Crystal & Case & Theory & Remark & +1/-1 CTL referenced to the VBM of amorphous InGaZn$_4$O$_7$ [eV] & E$_C$ − E$_t$ (+1/-1, a-InGaZn$_4$O$_7$) [eV] & +1/-1 CTL referenced to the VBM of amorphous HfO$_2$ [eV] & E$_C$ − E$_t$ (+1/-1, a-HfO$_2$) [eV] \\
\hline
Hf-site Ga near the a-HfO$_2$/a-InGaZn$_4$O$_7$ interface & within a-HfO$_2$, 6.0 Å beyond interface 2, first shell of 6 O & HSE06 & one site in one model; involves a charge at which the stack's own anions bond to each other; this method missed its lab check & 1.76 & 0.71 & 1.61 & 3.95 \\